Simulation summary

HSE06 run on Zn2TiO4(110) surface (Imma), terminated by half a layer of Zn over ZnTiO4, from the bulk band edges finished: electron affinity (EA) = 3.58 eV
HSE06 run on CaAl6(SO4)4(OH)12 (R-3m), (0001) surface, ending in O (out of 4 O) over S, 3 O (out of 4 O) and 3 H, from the bulk band edges finished: electron affinity (EA) = 2.10 eV
HSE06 run on cubic La2O3(110) surface (Ia-3), terminated by La4O6 over LaO2, from the bulk band edges finished: electron affinity (EA) = 0.10 eV [expt.: La2O3 (P-3m1): electron affinity = 1.9 eV]
r2SCAN run on MgZnSi2P4(001) surface (I-4), terminated by half a layer of P over MgSi, from the bulk band edges finished: electron affinity (EA) = 4.28 eV
HSE06 run on SO3(100) surface (P21/c), terminated by half a layer of O over half a layer of S, half a layer of O, half a layer of S, half a layer of O and 2 O, from the bulk band edges finished: electron affinity (EA) = 3.11 eV
r2SCAN run on K2Y4Cu4Se9 (C2/m), (001) surface, ending in Se over Y, from the bulk band edges finished: electron affinity (EA) = 4.11 eV
HSE06 run on Hg2CdZnS4(001) surface (I-42m), terminated by half a layer of Hg over 2 S, from the bulk band edges finished: electron affinity (EA) = 4.71 eV
r2SCAN run on SrAgVO4(101) surface (P21/m), terminated by O over 3 O, from the bulk band edges finished: electron affinity (EA) = 3.29 eV
r2SCAN run on NaCuZr2F11(010) surface (P-1), terminated by F over F, from the bulk band edges finished: electron affinity (EA) = 6.86 eV
HSE06 run on Sr4HfO6(10-11) surface (R-3c), terminated by Sr over O, from the bulk band edges finished: electron affinity (EA) = -0.29 eV
HSE06 run on MgZnS2 (Pna21), (110) surface, ending in MgS over MgS, from the bulk band edges finished: electron affinity (EA) = 2.65 eV
r2SCAN run on Cu3PSe3S(010) surface (Cm), terminated by CuSe over CuSe, from the bulk band edges finished: electron affinity (EA) = 5.11 eV
HSE06 run on antifluorite Rb2Se(331) surface, terminated by Rb over Se, from the bulk band edges finished: electron affinity (EA) = 1.24 eV
HSE06 run on Ca3Ga2As4(010) surface (Pnnm), terminated by Ca over As, from the bulk band edges finished: electron affinity (EA) = 2.23 eV
HSE06 run on Ga2SiTe (I-42d), (101) surface, ending in half a plane of Ga over Te, from the bulk band edges finished: electron affinity (EA) = 3.46 eV
r2SCAN run on Rb2Pt3US6 (Fmmm), (010) surface, ending in half a plane of Rb over Rb, from the bulk band edges finished: electron affinity (EA) = 2.43 eV
HSE06 run on Gd2(C3H2O6)3·6H2O(01-12) surface (R32), terminated by O (out of HO) over H (out of HO) and CHO, from the bulk band edges finished: electron affinity (EA) = 2.05 eV
r2SCAN+rVV10 run on ZnIn2SnAs4(101) surface (I-42m), terminated by half a layer of Zn over As, from the bulk band edges finished: electron affinity (EA) = 4.79 eV
HSE06 run on Cd4OS3(010) surface (Pmn21), terminated by Cd2S2 over CdO, from the bulk band edges finished: electron affinity (EA) = 5.06 eV
r2SCAN+U run on Mn(SeO3)2(001) surface (P21/c), terminated by O over Mn, from the bulk band edges finished: electron affinity (EA) = 5.99 eV
HSE06 run on Zn2GeO4 (R-3), (10-11) surface, ending in O (out of ZnO) over Zn, Zn, O, Ge, 2 O and O, from the bulk band edges finished: electron affinity (EA) = 4.70 eV
r2SCAN run on tetragonal LaFeAsO(113) surface, terminated by half a layer of Fe2As2 over La, 2 O, La, Fe2As2 and La, from the bulk band edges finished: electron affinity (EA) = 3.13 eV
HSE06 run on Cu2O(SO4) (C2/m), (001) surface, ending in O over S, from the bulk band edges finished: electron affinity (EA) = 6.32 eV
HSE06 run on SnVO4 (Cmmm), (100) surface, ending in O over SnVO2, from the bulk band edges finished: electron affinity (EA) = 6.05 eV